First-principles data

| crystal | symmetry | theory | result |
|---|---|---|---|
| B2O5SrZn | #15 | r2SCANh | E_form -2.6 eV atom⁻¹ |
| NiBe2 | Fddd | PBEsol | phonon contribution to the resistivity at room temperature along the best-conducting axis 8.47 uOhm cm; electrical resistivity anisotropy ratio (max/min) 2.39; resistivity due to phonon scattering at 77 K, calculated with Ziman's formula 0.92 uOhm cm; phonon-limited (1/ρ)(dρ/dT) at room temperature 0.456 % per K; τ_Drude(300 K) 18.3 fs; Drude plasma frequency ω_p from PBEsol 5.03 eV |
| Ag2ZnIn2S5 | Cm | derived from AMSET without the carriers' screening of phonons (r2SCAN's bands fitted to HSE06's, with spin-orbit coupling), and from the phonons' Boltzmann equation (r2SCAN) | maximum n-type thermoelectric figure of merit at 900 K (κ_L scaled from 300 K) 0.71 |
| Bi2MgMnO6 | C2/c | r2SCAN+U | shear modulus G 73 GPa; modulus of elasticity 183 GPa |